Crystal & Space group & Case & Functional & Remark & Result \\
\hline
Ti$_3$Pd$_3$Ge$_2$Si & P$\bar{6}$2m, no. 189 & - & SevenNet-l3i5 (machine-learned potential) & - & bulk elastic modulus 147 GPa \\
GdAu2In & Fm-3m & (110) surface, 4.9 Å film & HSE & doubtful: it includes the strain energy of another functional's geometry & surface energy 0.93 J m-2 \\
Mg$_2$Zn$_3$STe$_4$ & R3m, no. 160 & - & GGA-PBEsol & without LO-TO splitting & highest optical phonon frequency at Γ 358 cm-1 \\
ordered NaBr$_{0.2}$I$_{0.8}$ & I4/mmm, no. 139 & (001) surface, 15.8 Å thick film & LDA & - & calculated minimum direct band gap 3.521 eV \\
BaCuSn & C2/m, no. 12 & (110) surface, 16.6 Å thick film & optPBE-vdW & - & near-Fermi-level density of states (DOS, window half-width ≈ 0.2 eV) 0.536 states/eV per atom \\
PdAsS & P213 & Te substituting for S, 1 in 8 & GGA-PBEsol & - & near-Fermi-level density of states (DOS, window half-width ≈ 0.4 eV) 0.423 states/eV per atom \\
Sc6Ru5Sn & Immm & - & r²SCAN & - & near-Fermi-level density of states (DOS, window half-width ≈ 0.4 eV) 0.397 states/eV per atom \\
ScIn$_4$GaN$_6$ & P3, no. 143 & lead substitutional on indium (site 1 of 2), 1/12 substitution & r2SCAN+SOC & doubtful: it includes the strain energy of another functional's geometry & substitution energy 2.47 eV \\